- cubic Hf₃Zn₃N (#227), substitutional iron on the zinc site (FeZn) (6-fold site), sublattice concentration 1/12: HSE06 hybrid DFT net spin magnetisation per cell 1.344 μB, largest single-site spin moment (m_max) 3.083 μB